DFT results

We ran r2SCAN meta-GGA on crystalline InGaZnO4 (R3m) at a substitutional La doping level of 3.1×10²¹/cm³ (In-site fraction 25%) (crystalline, Ga and Zn in distinct layers, ordered neutral dopants, lattice constants fixed at pristine r2SCAN values, SOC neglected) (remark: not checked against measurements) and found that its ratio of doped to pristine conduction band velocity where EF would lie with one electron per dopant, corrected for the array's zone folding is 1.03, its spectral weight of the unfolded conduction band at the hypothetical EF for n = N_dopant is 89 %, its contribution of lanthanum orbitals to the conduction band at the hypothetical Fermi surface for one electron per dopant is 0.9 % and its site-projected conduction-band weight (replaced atom, before doping, at the level reached with one electron per dopant) is 6.0 %.
We ran r2SCAN+rVV10 on hydroxylated rutile SnO2(110), with 4.7 terminal OH and 4.7 bridging OH per nm², after replacing 0.8 OH per nm² by Cl (1.29 nm² cell) (remark: from a provisional projection; sensitive to the slab's thickness) and found that its mean Cl-Sn ICOHP for added chlorine bonded to 1 Sn is -4.66 eV and its ICOBI bond index of the Cl–Sn bonds, averaged over added Cl with Sn coordination number 1 is 0.61.
When the CuO(a) → Cu(a) + O(a) dissociation step on the Cu(111) facet is calculated with rev-vdW-DF2 (remark: the saddle has no imaginary mode on a rigid slab), the Cu-O bond length in the transition state (breaking bond) is 2.56 Å, the net Bader charge on the adsorbate in the activated complex is -0.81 e and the ZPE difference between transition state and initial state is 0.00 eV.
We ran rev-vdW-DF2 on cyclo[CCHCHCHCH] adsorbed on Al/Ni-terminated NiAl(110) precovered with 12.8 Al per nm² (supercell area of 0.94 nm²) (remark: this method missed its lab check on clean surfaces) and found that its energy of formation from CH4(g) and H2(g) is 5.78 eV and its weakening of adsorption relative to the clean surface (positive if weaker) is -0.22 eV.
We ran rev-vdW-DF2 on the band of the O-C stretch of CH3 bonded to O (the lower in wavenumber of 2 such; 2 modes per cell) at the reacting site after the step O-H* + Hf(OMe)4 → O-Hf(OMe)3* + MeOH on hydroxyl-covered (0001) face of alpha-Al2O3 with 15.3 bridged OH groups/nm² (1.4 nm² surface cell) (remark: not checked against measurements; the product may have lower forms) and found that its infrared band strength per cell for out-of-plane polarisation is 58 km/mol.
When the reaction [C4H9O3P]H* + Ru(EtCp)(dmpd) → [C4H9O3P]Ru(EtCp)* + Hdmpd (Ru(EtCp)(dmpd) = (2,4-dimethylpentadienyl)(ethylcyclopentadienyl)ruthenium) at a full inhibitor layer of butylphosphonic acid (bound by BuPO3H2 → PC4H10O3* + ½ H2; 5.6 per nm²) on bare TiN(100) (1.78 nm² cell, gas at 10 Pa) is calculated with transition-state theory on rev-vdW-DF2//r2SCAN+rVV10 (remark: not checked against measurements; from a constrained structure, not a true saddle; with estimated vibrations), the lg of the reactive collision probability at the surface at 250 °C is -88.0.
We ran RPBE//rev-vdW-DF2 on the orthorhombic Ni2Si(1 1 1) surface (Pnma) (outer planes as cut: Ni/Ni/Ni/Ni at depths of 0.0/0.2/0.3/0.5 Å, axes: 5.0 × 3.7 × 7.0 Å) (remark: not checked against measurements) and found that its electron work function is 4.56 eV. In experiments on Ni2Si (Pnma), the work function is 4.9 eV.
When the gas-phase dissociation Ta(O)H → TaO + H is calculated with CCSD(T)//ωB97X-D3(BJ) (remark: not checked against measurements; a ground state's spin is unsure), the D_0 is 2.36 eV.
When loss of neutral N2 on electron ionization of gas-phase Ru(N2) to leave Ru⁺ and 2 free electrons is calculated with CCSD(T)//ωB97X-D3(BJ) (remark: not checked against measurements; a large triples correction; an atom's spin-orbit lowering may be too small), the thermochemical threshold Eth(0 K) is 7.67 eV.
When the gas-phase dissociative electron attachment e⁻ + RhMeCl2 → RhMeCl + Cl⁻ is calculated with PBE0-D3(BJ)//ωB97X-D3(BJ) (remark: not checked against measurements; a ground state's spin is unsure), the thermochemical threshold Eth(0 K) is -0.48 eV.
We ran B2GP-PLYP-D3(BJ)//ωB97X-D3(BJ) on gaseous Co(NH2)(chd)⁻ (quartet, anion of: amido(1,3-cyclohexadiene)cobalt) (remark: the doublet is spin-contaminated, so the true gap may differ much; a ground state's spin is unsure) and found that its change in electronic energy from quartet to doublet is -0.40 eV.
When CrB-type NiB (structure optimized with r2SCAN, axes chosen so that b > c > a) is calculated with HSE06 hybrid DFT, the mean Fermi velocity vF is 7.86 ×10⁵ m/s.